UMoC2 (space group Pnma), W(Mo), with 12.5% tungsten; HSE06; density of states within about 0.4 eV of the Fermi energy 0.497 states/eV per atom
PuPt (space group Cmcm), (001) surface, 4.2 Å film; PBEsol+SOC; total magnetic moment per atom 2.52 μB/atom
YGaSe2 (space group R-3m), (11-20) surface, 4.0 Å film; BEEF-vdW; E_vac − E_CBM 3.52 eV
BaSr3Au2O (space group Immm); PBEsol; E_form -1.12 eV per atom
orthorhombic CaMoO3; r²SCAN+SOC; density of states within about 0.4 eV of the Fermi energy 0.500 states/eV per atom
Ba2MgSn6 (space group P-3m1), (10-10) surface, 6.0 Å film; HISS; calculated bandgap energy 0.00 eV
FeIr7 (space group I4/mmm), Ru(Fe), on 1 of 4 sublattice sites; r²SCAN (remark: doubtful: it includes the strain energy of another functional's geometry); substitutional energy 0.37 eV
In4PAs2Sb (space group I-42m), (100) surface, 15.4 Å film; r²SCAN; average nearest-neighbour interatomic distance 2.627 angstrom; slab thickness between the outermost nuclei 12.80 angstrom; separation of the closest pair of atoms 2.546 angstrom
ZrCo4P2 (space group P42/mnm); HSE06 (remark: doubtful: it includes the strain energy of another functional's geometry); E_form -0.72 eV per atom
InAlPSb (space group Pmm2), neutral In vacancy (site 1 of 3), 24-atom cell; HSE06; calculated gap between the highest occupied and lowest unoccupied levels 0.000 eV
Sc3GaAl2N6 (space group P-3m1); M06-2X; calculated largest eigenvalue gap in the neighborhood of the Fermi level 4.956 eV; calculated gap between the highest occupied and lowest unoccupied levels 4.956 eV
Ta2WSe2Te4 (space group P3m1), Br(Se) (site 1 of 2), on 1 of 8 sublattice sites; rVV10 (remark: doubtful: the cells may differ in a second way, such as a distortion that only some of them made, so their differences needn't come from the stated change); density of states within about 0.4 eV of the Fermi energy 0.658 states/eV per atom
HfZrNb2N4 (space group P-6m2), C(N) (next to 3 Nb and 3 Zr), on 1 of 16 sublattice sites; BEEF-vdW; substitutional energy 1.16 eV
cubic TiAl3, Cd(Ti), with 25% cadmium; rSCAN; density of states within about 0.4 eV of the Fermi energy 0.440 states/eV per atom
La3Pt4Zn4 (space group C2/m), neutral La vacancy (12-fold site), 33-atom cell; r²SCAN; density of states within about 0.4 eV of the Fermi energy 0.468 states/eV per atom
Sc5Bi (space group Cmmm), (010)-oriented surface, slab thickness = 7.0 Å; r²SCAN; work function 3.66 eV
Ru2Co4Cu (space group P3m1), Al(Co) (site 6 of 8), with 12.5% aluminum; HSE06 (remark: doubtful: the cell isn't fully relaxed); density of states within about 0.4 eV of the Fermi energy 0.381 states/eV per atom; degree of spin polarisation around E_F -6.54 %; cell spin magnetic moment 13.94 Bohr magnetons; maximum atom-resolved spin moment 2.208 Bohr magnetons
CaCu2O4 (space group I41/a); HSE12; calculated largest eigenvalue gap in the neighborhood of the Fermi level 2.580 eV; calculated gap between the highest occupied and lowest unoccupied levels 2.580 eV
TiV4Mo (space group Cmmm); HSE06; calculated bandgap energy 0.00 eV
SrCu2Se2 (space group P-3m1), (11-20)-oriented surface, slab thickness = 8.2 Å; WC (remark: doubtful: it includes the strain energy of another functional's geometry); surface energy γ 0.44 J m-2
YSeF (space group P63/mmc), (11-20) surface, 7.9 Å film; PET-MAD-S 1.6 (machine-learned potential); surface energy γ 0.75 J m-2
Au5Cu (space group P4/mmm), (110) surface, 4.0 Å film; PBEsol; work function 5.36 eV
HfTaNbN3 (space group P3m1); SOGGA; density of states within about 0.4 eV of the Fermi energy 0.273 states/eV per atom
ZrRhAl5 (space group P4/mmm); r²SCAN; density of states within about 0.4 eV of the Fermi energy 0.287 states/eV per atom
YLu7C3N (space group Cm); HSE12s (remark: doubtful: it includes the strain energy of another functional's geometry); enthalpy of mixing ΔH_mix from the R-3m end members Y8C3N and Lu8C3N 0.433 meV atom⁻¹
Ti2Sn (space group P6_3/mmc), Si(Ti) (11-fold site), on 1 of 24 sublattice sites; PBEsol; density of states within about 0.4 eV of the Fermi energy 0.928 states/eV per atom
Na4Al2Sc2Te3Se5 (space group Cm); PBEsol (remark: doubtful: the gap is so narrow that the bands may be inverted); average electron effective mass 0.36 mₑ
MgTe (space group P4_2/mnm), (100)-oriented surface, slab thickness = 15.5 Å; HSE06; average nearest-neighbour interatomic distance 2.733 angstrom; slab thickness between the outermost nuclei 11.99 angstrom; separation of the closest pair of atoms 2.670 angstrom
Ca2CuFeO3S (space group P4/nmm), (100)-oriented surface, slab thickness = 7.5 Å; PBEsol; average nearest-neighbour interatomic distance 2.074 angstrom; slab thickness between the outermost nuclei 6.351 angstrom; separation of the closest pair of atoms 1.840 angstrom
CsMgTlCl6 (space group P312); PET-MAD-S 1.6+D3(BJ) (machine-learned potential); frequency of the lowest Γ-point optical mode (negative values denote imaginary frequencies) 53.54 cm^-1
NbMo6 (space group R-3m); PBEsol+DMFT; calculated bandgap energy 0.00 eV
gamma-Li3PS4, I(S) (site 2 of 3), on 1 of 16 sublattice sites; r²SCAN+D3(BJ)-ATM; cell spin magnetic moment 1 Bohr magnetons; maximum atom-resolved spin moment 0.264 Bohr magnetons